Computed values

Formula & Space group & Case & Functional & Surface energy [J/m²] \\
\hline
trigonal PtSbSe(11-20) slab & P3m1, no. 156 & 11.7 Å film & DFT (PBEsol) & 0.90 \\